Calculated properties

## CdSn2As2 (R-3m)
PBEsol results
density: 6.908 g/cm³
mean distance to the nearest neighbour: 2.780 Å
lattice constant a: 4.037 Å
lattice constant c: 25.53 Å
mean distance from the Cd site to its 6 nearest neighbours: 2.874 Å

## KCuTeN2 (P-4m2, no. 115)
LAK results
remark: doubtful
density of states within about 0.2 eV of the Fermi level: 0.332 states/eV per atom

## AuCdPb8 (C222, no. 21), in the AuCdIn8 lattice
r2SCAN results
calculated band gap: 0.00 eV

## Sn7ZnS8 (Cm, no. 8)
rev-vdW-DF2 results
mean distance from the S site to its first shell of neighbours: 2.751 Å

## WHfV2O8 (Cmmm), spins ferromagnetic
LDA results
volume: 10.6 Å³ per atom

## ordered VTa0.5Nb0.5O4 (C2/m, no. 12), (100) biaxial strain, ε = +3%
PBEsol results
density of states within about 0.4 eV of the Fermi level: 0.550 states/eV per atom
spin polarisation near the Fermi level: 84.30 %
largest spin moment on one atom: 1.587 μB

## ordered NbAs0.5P0.5 (Pc, no. 7), under uniaxial strain of +0.75% in the [001] direction
PBEsol results
lattice constant a: 4.775 Å
lattice constant b: 4.772 Å
lattice constant c: 6.250 Å
density: 7.377 g/cm³
mean distance to the nearest neighbour: 2.550 Å
shortest distance from P to its first shell of neighbours: 2.544 Å

## HfSiO4 (I-4m2, no. 119)
PBEsol results
hole mass (harmonic mean over directions): 5.214 m_e

## LuAl3O6 (R3, no. 146), under uniaxial strain of -0.8% in the [1-100] direction
PET-MAD-S 1.6+D3(BJ) (machine-learned potential) results
energy relative to the unstrained cell: 0.579 meV/atom
uniaxial stress, positive in tension: -2.516 GPa

## HfTiN2 (P4/mmm), at 2.5 GPa
PBEsol results
lattice constant a: 3.085 Å
lattice constant c: 4.353 Å
density: 10.20 g/cm³
mean distance to the nearest neighbour: 2.177 Å
shortest distance from Ti to its first shell of neighbours: 2.177 Å
longest distance from Ti to its first shell of neighbours: 2.181 Å

## fcc Pd, +2% equibiaxial strain in (001), other strain components zero
revPBE+SOC results
density of states within about 0.2 eV of the Fermi level: 2.129 states/eV per atom
mean Fermi velocity: 2.775 10⁵ m/s

## stishovite (SiO2) (P42/mnm), at 9 GPa
PBE results
remark: doubtful: it includes the strain energy of another functional's geometry
enthalpy relative to the P3121 structure: -59.79 meV/atom